Computed values

crystal & symmetry & case & theory & remark & result \\
\hline
Mo vacancies on Si-terminated MoSi2(101) (C11b) & - & bulk-truncated surface, most stable termination & r²SCAN & this method missed its lab check on pure metals' adatoms; its lowest form is Si vacancy plus Si on Mo's site; a lower path may exist; may depend on the cell's size; may not be converged with the cell's size; uses lower magnetic states in which it wasn't relaxed; this ideal face wouldn't be stable in equilibrium & migration energy barrier E_m across [010] with respect to the path's lowest metastable configuration 3.57 eV \\
MgO & Fm-3m & Ti on Mg's site next to a vacancy of O, charge -1, spin 3/2, about C4v symmetry, nucleus: O with 6 Mg at 2.06 to 2.15 Å, 3.57 Å from the atom with the most spin, mean of 4 alike & r2SCAN on HSE06 geometries & in a test radical the isotropic part was over 25% off the all-electron value & ¹⁷O Fermi contact term -8.78 MHz; A_dip(¹⁷O) (A∥ = A_iso + 2A_dip) -1.12 MHz \\
wurtzite Al0.75Sc0.25N doped with Zr (6.25% of cation sites), charge-compensated by cation vacancies (2.08% of cation sites) & - & (0001) film, biaxial strain ε = +2%, one Al32Sc12Zr3N48 quasirandom cell, lowest-lying unconstrained +P to −P path found, 48 f.u. & r2SCAN+rVV10 & not checked against measurements & ferroelectric switching barrier 39.6 meV per formula unit \\
indium gallium oxide (amorphous, 2 In per 1 Ga) & - & O atom (bonded to 4 In; 2.80 Å from the defect) at interstitial H (charge +1; as a hydroxyl; nearest metals In at 2.5 Å, In at 2.6 Å, In at 2.7 Å, In at 2.7 Å and Ga at 3.2 Å) & r²SCAN & not checked against measurements; a learned potential made the glass; without the cell's charged background, about 0.2 eV higher per unit of positive charge; with the core hole its sign may differ & ΔE_B(O 1s, initial state) with respect to the pristine-film O average -0.39 eV; initial-state O 1s core-level binding energy shift relative to the same atom in the defect-free structure -0.03 eV \\
an intermediate of the gas-phase protolysis Ta(NH2)I4 + NH3 → Ta(NH2)2I3 + HI & - & singlet, whose only reacting bonds are the old H-N and the new Ta-N & ωB97X-D3(BJ) & - & entropy relative to the separated reactants at 298 K and 1 bar -137.5 J/(mol K); net charge of the first reactant fragment from Hirshfeld population analysis -0.20 e \\
thermal ALD of CuAl on Al/Cu-terminated η2-CuAl(001) (axes b < c < a) from Cu(dmap)2, then Al(N(CH3)2)3, then H2 & - & doses: 10 Pa for 2 s then 100 Pa for 10 s then 100 Pa for 10 s, with 5 s purges, dmap: 1-dimethylamino-2-propoxide & a mean-field microkinetic model on rev-vdW-DF2 (worse than guessing on published processes) & this model missed its lab check; growth from the precursor alone may be false; the precursor already loosens a ligand as it lands; the model has no sink for the precursor's carbon, so any that stays limits growth; saturation is unsure, as dense layers rebuild the surface; by-products leave only because the model's crowding weakens their binding; unlimited, CVD-like growth from an endless supply of gas, off the film's composition, with solid C favoured; the amount may depend on the film's assumed reach; the co-reactant alone keeps depositing its own metal & net number of Al atoms deposited per unit area per cycle at 400 °C 4.2e+06 atoms/nm²; net number of Cu atoms deposited per unit area per cycle at 400 °C 1300 atoms/nm² \\
β-Ga2O3 & C2/m & interstitial C, charge +4 & r2SCAN + T-matrix & not checked against measurements; the defect's scattering is probably a little low; a charged defect's resonance can depend on the cell's size & lowest-lying phonon scattering resonance frequency, phase-shift derived, sharp or broad 1.0 THz \\
wurtzite gallium mononitride & P63mc, #186 & magnesium-magnesium pair (MgGa–MgGa), charge state -1, total spin 1/2, point group approx. Cs & HSE & - & integrated spin density summed over all Ga sites -0.02 electrons; integrated spin density summed over all Mg sites 0.03 electrons; integrated spin density summed over all N sites 0.99 electrons \\
fluorine ingress at the (100) face of molybdenum & - & fluorine at 1.3 atoms per nm², moving from its lowest energy minimum at depths up to 2.15 Å to its lowest at depths of 2.15 to 4.3 Å & RPBE + harmonic transition-state theory on rescaled rev-vdW-DF2 geometries and vibrations & not checked against measurements & log₁₀(k/s⁻¹) at 200 °C 3.9; log₁₀(k/s⁻¹) at 300 °C 5.3; log₁₀(k/s⁻¹) at 400 °C 6.3 \\
indium gallium oxide (amorphous, 1 In per 5 Ga) & - & Ga atom (neighbours O at 1.85, 1.85 and 1.87 Å; H at 1.54 Å; nearest metal Ga at 3.04 Å; 1.54 Å from the defect) at an O vacancy holding one H (charge -1; as H on metal; the missing O was bonded to 1 In and 2 Ga; nearest metals Ga at 1.6 Å, Ga at 2.0 Å, In at 2.2 Å, Ga at 3.3 Å and Ga at 3.3 Å) & LAK on r2SCAN geometries & such values missed their lab check; a learned potential made the glass; metals trap two of the electrons, and in HSE06 such forms are almost never as stable as charge +1 & NQCC C_Q for Ga-71 -21.9 MHz; EFG asymmetry parameter η 0.40 \\
reaction Ru(Me-amd)2(CO)2* → Ru(Me-amd)2(CO)* + CO* on Al-terminated RuAl(100) precovered with 14.9 Al per nm² & - & 1.61 nm² cell, Me-amd: N,N'-dimethylacetamidinate & r2SCAN+rVV10//rev-vdW-DF2 & the same calculation in rev-vdW-DF2 missed its lab check on clean surfaces' barriers; the saddle has no imaginary mode on a rigid slab; the surface itself rearranges; the layer is metastable; an earlier saddle may be higher & transition-state energy relative to the gas-phase reactant -1.59 eV \\
wurtzite zinc monoxide & P63mc, #186 & substitutional phosphorus on the oxygen site (PO), net spin moment: 1 μB for charge 0, 0 μB for charge -1 & HISS + one-dimensional multiphonon theory with HSE06 coupling & the carrier changes its orbital on the way; from an extrapolated curve; other routes probably dominate; such values missed their lab check badly, and real capture can be far faster & direct non-radiative multiphonon capture cross-section for holes at 300 K, defect initially in charge state -1 6.6e-23 cm² \\
hydrolytic cleavage of the silicon–oxygen bond of the SiO2 model compound SiF3-OSi(OH)3 by H2O in an aqueous medium & - & in neat water with 6 additional explicit waters, associative route & LC-ωPBE-D3(BJ)/SMD//B3LYP-D4 & this method missed its lab check; the change with temperature is unreliable & log₁₀(k_TST/s⁻¹) per bond (pure H₂O, 80 °C) 8.4; log₁₀(k_TST/s⁻¹) per bond (pure H₂O, 160 °C) 7.3 \\
O vacancy holding one H in amorphous In-Si oxide (In:Si = 5:1) & - & averaged over 5 sites surrounded by 4 In & HSE & a learned potential made the glass; not checked against measurements & insertion energy per H into the vacancy from H2 gas, empty charge state 0, filled charge state +1, E_F = CBM (negative means favourable) -0.23 eV \\
decomposition of TiCl4* to TiCl3* + Cl* over aluminum-terminated Al3Ti(110) with preadsorbed hydrogen (17.1 atoms/nm²) & - & 1.4 nm² surface supercell & rev-vdW-DF2 & this method missed its lab check on clean surfaces' barriers; an adsorbed state may be short-lived; the search may have missed a lower arrangement of the layer & reaction barrier measured from the adsorbed reactant 0.10 eV \\
one P atom on free-standing monolayer 1H-WS2 with two S vacancies, one in each face and as close as they can be & - & where it lands & rev-vdW-DF2 on r2SCAN+rVV10 geometries & - & total spin magnetic moment 1 Bohr magnetons \\
AlH3* + CuI* → AlH3I* + Cu* reaction on the θ phase of CuAl2, (101) surface, Al/Cu-terminated & - & - & RPBE//rev-vdW-DF2 & further bonds break past the saddle & E_a relative to separately adsorbed reactants 0.32 eV \\
ordered Mg0.5Zn0.5Se & P-4m2, #115 & substitutional arsenic on the selenium site (AsSe), alloy with an ordered atomic arrangement & DD-RSH-CAM & a further charge may be stable; this method missed its lab check & most positive thermodynamically stable charge state 4 e; lowest thermodynamically stable charge state -1 e \\
MgZnO2 (Pmc21) with Ga replacing 12.5% of the Zn atoms, i.e. 2.6×10²¹ Ga atoms per cm³ & - & atomically ordered alloy, neutral dopants on a regular lattice, r2SCAN cell of the dopant-free crystal, SOC off & r²SCAN & the same calculation in HSE06 missed its lab check & optical band gap widening of the undoped host with the same number of electrons in the rigid-band model 1.588 eV; electron optical mass (pristine host, rigid-band model, same carrier concentration) 0.601 m_0; unscreened plasma frequency ħω_p (rigid-band model of the undoped host, same electron density) 2.46 eV \\
amorphous multicomponent oxide with In, Ga and Zn cations in a mole ratio of 1:2:1 & - & O atom (bonded to 2 In and 1 Ga at 1.84 to 2.13 Å), defect-free quenched configuration #6 & r²SCAN & such values missed their lab check; a learned potential made the glass & oxygen-17 quadrupolar coupling C_Q 5.89 MHz; EFG asymmetry parameter η 0.24 \\
F-terminated α-cristobalite SiO2(101) (4.9 F/nm²) & - & C atom (in C6H18N3Zr; bonded to 3 H and N; one of 6 alike) of reacted Zr(NMe2)4 (split into C6H18FN3Zr (with F from the slab, on O and Si) and C2H6N (on Si)), surface coverage 0.61 nm⁻² & r2SCAN ΔSCF on r2SCAN+rVV10 geometries & its lab check passed, but had no case like this; other products may be lower & binding energy E_b of the carbon 1s level with respect to the vacuum level of the surface without adsorbates (calibrated to one measured line) 292.04 eV \\
reaction Rh(acac)(cod)* → Rh(cod)* + acac* on Rh(211) precovered with 1.1 acac per nm² & - & 1.78 nm² cell, acac: acetylacetonate, cod: 1,5-cyclooctadiene & harmonic transition-state theory on RPBE//rev-vdW-DF2 & the barrier may be far too high, as the path may not begin at the reactant's lowest pose; may be too fast, as any rise to the separated fragments isn't counted & log10(s_r) at 300 °C, with s_r the reactive sticking coefficient without blocking by the layer -20.5 \\
Co on the Ni sublattice at the Σ5 (310)[001] symmetric tilt GB of NiSi2 with the fluorite structure & - & solute on the Ni site 3.0 Å away from the interface plane, boundary area of 0.92 nm² per solute atom & r²SCAN & not checked against measurements & energy of the segregated solute minus that of the solute on a substitutional site in bulk NiSi2 0.24 eV \\
O vacancy near the o-Hf0.5Zr0.5O2(100)/a-Al2O3 interface & - & site bonded to 1 Hf and 2 Zr, 5.9 Å on the orthorhombic Hf0.5Zr0.5O2 side of interface 1 & HSE & one site in one model; the defect moves or rebonds away from this site & total spin moment in charge state +2 0.00 Bohr magnetons; shortest distance between neighboring atoms across the vacancy, Hf-Zr, charge state +2 3.43 Å \\
interstitial H near the interface of amorphous La2O3 on amorphous HfO2 & - & 5.2 Å into the amorphous HfO2 from interface 1, bonded to 1 O at charge +1, bonded to 3 Hf at charge -1 & r²SCAN & one site in one model; shallow levels aren't counted & thermodynamically stable charge state with E_F at the valence band maximum of amorphous La2O3 1 e; stable charge state with the Fermi level at the conduction band minimum of a-La2O3 -1 e \\
monoclinic hafnium dioxide & P21/c, #14 & tin-titanium pair (SnHf–TiHf), charge -1, spin 1/2, about C1 symmetry, nucleus: Hf with 7 O at 2.05 to 2.25 Å, 3.38 Å from the atom with the most spin & DD-PBE0 on HSE06 geometries & hardly checked against measurements for such a metal; the isotropic part lacks core polarization & A_iso(¹⁷⁷Hf) 10.0 MHz; ¹⁷⁷Hf anisotropic hyperfine parameter b (A∥ = a + 2b) -0.24 MHz \\
zinc-blende gallium(III) antimonide & - & substitutional oxygen on the antimony site (OSb), net spin moment: 0 μB for charge +1, 1 μB for charge 0 & DD-r2SCAN & one charge is never the lowest (negative U) & trap level E_t − E_v (+/0) 0.43 eV; trap depth E_c − E_t (+/0) 0.27 eV \\
wurtzite-type Zn0.67Mg0.33O with strontium substituted on 16.7% of the cation sites & - & zero stress, one Zn24Mg16Sr8O48 special quasirandom structure (SQS) & r2SCAN+rVV10 & this method missed its lab check & ε_∞,⊥ 3.59; extraordinary component of the high-frequency dielectric tensor, E ∥ c 3.63 \\
amorphous multicomponent oxide with In, Ga and Zn cations in a mole ratio of 1:1:4 & - & O atom (bonded to 1 In and 3 Zn at 1.96 to 2.09 Å), defect-free quenched configuration #6 & HSE06 on r2SCAN geometries & such values missed their lab check; a learned potential made the glass & oxygen-17 quadrupolar coupling C_Q -2.97 MHz \\
amorphous multicomponent oxide with In, Ga and Zn cations in a mole ratio of 1:3:6 & - & Zn atom (with a share of the trapped electrons; neighbours O at 1.85, 1.85 and 1.99 Å; nearest metal Ga at 2.83 Å; 2.65 Å from the defect) at an O vacancy (charge 0; the missing O was bonded to 4 Zn; nearest metals Zn at 1.6 Å, Zn at 1.8 Å, Zn at 1.9 Å, Zn at 2.6 Å and Ga at 3.5 Å) & HSE06 on r2SCAN geometries & such values missed their lab check; a learned potential made the glass & C_Q(⁶⁷Zn) 50.1 MHz; EFG asymmetry parameter η 0.89 \\
platinum dialuminide & Fm-3m, #225 & substitutional calcium on the platinum site (CaPt) & r²SCAN & - & Bader charge on Ca 1.33 e; μ(Ca) 0 Bohr magnetons; trace of the relaxation volume tensor 12.2 Å^3; shortest Ca-Pt interatomic distance 2.97 Å; shortest Ca-Al interatomic distance 2.98 Å \\
AlH2F* → AlHF* + H* on the Al-terminated D0₂₃ ZrAl3(110) surface & - & - & harmonic transition-state theory on RPBE//rev-vdW-DF2 & - & log10(k_1/s⁻¹), forward step, T = 200 °C 10.9; log10(k_1/s⁻¹), forward step, T = 300 °C 11.4; log10(k_1/s⁻¹), forward step, T = 400 °C 11.7; lg(k_rev/s⁻¹) at 300 °C, site-normalised, unit coverages 11.9; log10 of the reactive sticking probability at 300 °C 0.0 \\